formula	space group	method	calculated bandgap energy [eV]
MgTiF6	Fm-3m	DFT (PBEsol)	4.72